DFT results

Q: What does DD-PBE0 on HSE06 geometries give for an oxygen–magnesium divacancy (VO–VMg) in rock-salt magnesia (charge -1, spin 1/2, about C4v symmetry, nucleus: O with 5 Mg at 1.99 to 2.06 Å, 4.81 Å from the atom with the most spin, mean of 4 alike)?
A: The isotropic ¹⁷O hyperfine coupling a is -7.99 MHz, the axial ¹⁷O hyperfine coupling b (A∥ = a + 2b) is -1.61 MHz, the quadrupole coupling eQVzz/h of ¹⁷O is 1.30 MHz and the net spin on the atom (in its Voronoi cell) is 0.013 electrons.

Q: What does r2SCAN+rVV10 give for wz-AlN:Zn,Ti with 16.7% Zn and 16.7% Ti as percentages of all cation sites ((0001) film, +3% epitaxial strain, one Al$_{32}$Zn$_8$Ti$_8$N$_{48}$ SQS supercell) (remark: not checked against measurements)?
A: The static permittivity perpendicular to c (at fixed strain) is 10.60 and the static permittivity along c (at fixed strain) is 14.11.